DFT results

PBEsol on HSE06 bands + spin-orbit coupling predicts that Zn$_2$OS (No. 122) (-3.6% isotropic strain within the (100) plane) has an electron mobility at 300 K (mean over directions) of 395.7 cm²/(V s), an electron mobility at 300 K (in the strained plane, on average) of 398.5 cm²/(V s), an electron mobility at 300 K (normal to the strained plane) of 390.1 cm²/(V s), a hole mobility at 300 K (mean over directions) of 23.43 cm²/(V s), a hole mobility at 300 K (in the strained plane, on average) of 28.79 cm²/(V s) and a hole mobility at 300 K (normal to the strained plane) of 12.70 cm²/(V s).
PBEsol+DMFT gives MnCoP4 (P2/m) (on the lattice of MnRuP4) a largest lasting moment of a d shell in the paramagnet of 0.814 μB, a largest instantaneous moment of a d shell of 1.982 μB and a mass enhancement of the quasiparticles of 1.831.
BLYP predicts that HfSeH$_2$ (No. 160) (-2.25% isotropic strain within the (0001) plane) has a calculated band gap of 0.76 eV.
optB86b-vdW predicts that PbSrNa$_2$Br$_6$ (No. 146) has a calculated band gap of 3.81 eV.
r²SCAN+D3(BJ)-ATM gives CdAgNaGeSe$_4$ (No. 82) (remark: doubtful: it includes the strain energy of another functional's geometry) an energy of mixing from Na2CdGeSe4 and Ag2CdGeSe4 in the I-4 structure of -7.841 meV/atom.
SevenNet-l3i5 (machine-learned potential) predicts that cubic antiperovskite Mg$_3$NAs has a volume of 15.3 Å³ per atom.
optPBE-vdW predicts that NbHf$_2$TiC$_4$ (No. 25) (in the TiTa$_2$NbC$_4$ lattice) has a density of states within about 0.2 eV of the Fermi level of 0.233 states/eV per atom.
LDA predicts that dimagnesium iron hexahydride (No. 225) (at 5 gigapascals) (remark: doubtful) has a hole mass (harmonic mean over directions) of 6.931 m_e.
r2SCAN gives MgYAu2Cd2 (P-3m1) (+1.5% biaxial strain in the (0001) plane, other dimensions held) a mean distance to the nearest neighbour of 2.907 Å, a shortest distance from Cd to its first shell of neighbours of 2.780 Å and a longest distance from Cd to its first shell of neighbours of 3.500 Å.
r2SCAN gives TiCu2Al (Fm-3m) (+1.6% biaxial strain in the (001) plane, other dimensions held) a lowest optical phonon at the zone centre (negative if imaginary) of 133.5 cm⁻¹.
HSE06 gives Ti$_2$SiC (No. 123) (uniaxial [100] strain of +1%) a calculated band gap of 0.00 eV.
PBEsol predicts that Sn$_2$PtHfS$_8$ (No. 12) has a shear modulus (Hill average) of 26.63 GPa, a Young's modulus (Hill average) of 65.66 GPa, a Poisson's ratio (Hill average) of 0.233, a longitudinal speed of sound in a polycrystal of 3.757 km/s and a transverse speed of sound in a polycrystal of 2.217 km/s.
LDA predicts that ordered In$_{0.5}$Ga$_{0.5}$P$_{0.25}$As$_{0.75}$ (No. 156) has a volume of 24.2 Å³ per atom.
PBEsol gives ordered Cs$_{0.5}$K$_{0.5}$SbO$_2$ (No. 5) (remark: doubtful: it relaxed to a cell whose proportions differ from the given one's by over 8%) a hole mass (harmonic mean over directions) of 2.561 m_e, a shear modulus (Hill average) of 10.38 GPa, a Young's modulus (Hill average) of 26.48 GPa, a highest zone-centre vibration of the computed cell of 597.2 cm⁻¹, an energy of mixing from CsSbO2 and KSbO2 in the C2/c structure of 17.35 meV/atom and a Poisson's ratio (Hill average) of 0.276.
HSE06 gives AlRh$_3$ (No. 139) (in the Ag$_3$Al lattice) a density of states within about 0.2 eV of the Fermi level of 0.511 states/eV per atom and a mean Fermi velocity of 2.981 10⁵ m/s.
PBEsol gives WLuMgCaO$_6$ (No. 8) a lowest optical phonon at the zone centre (negative if imaginary) of 116.2 cm⁻¹.